{"compound": "a free-standing (001) film of 6 cation layers cut from polar orthorhombic (Pca21) Hf0.5Zr0.5O2", "system": "polar axis c, Hf and Zr in alternate planes, 1×2 cell, with 2 × (OH⁻ added on the positive face and H⁺ added on the negative face), doped with 1 Ce for Hf per 53 Å² cell, dopants in the outermost cation layer at the polarization's negative face", "method": "r2SCAN+rVV10", "remark": "not checked against measurements", "Ce incorporation energy per Ce (fluorite CeO2 in, monoclinic HfO2 out) [eV per Ce]": -0.488}
{"compound": "free-standing slab model of the anatase (I41/amd) TiO2 (101) surface containing 6 cation layers", "system": "2×1 cell, bare, 1 Ce_Ti per 39 Å² cell, dopants in the middle layers", "method": "PBEsol on r2SCAN+rVV10 geometries", "remark": "not checked against measurements", "solution energy (taking up fluorite CeO2 and giving off rutile TiO2) [eV per Ce]": 1.903, "unsigned change in vacuum-level step relative to the undoped film [eV]": 0.03}
{"compound": "free-standing (-111) slab of monoclinic (P21/c) ZrO2 with 6 cation layers", "system": "bare, 1 Ce_Zr per 44 Å² cell, dopants in the second cation layer", "method": "one-shot HSE06 on r2SCAN+rVV10 orbitals and geometries", "remark": "not checked against measurements", "Ce incorporation energy per Ce (fluorite CeO2 in, monoclinic ZrO2 out) [eV per Ce]": 0.693}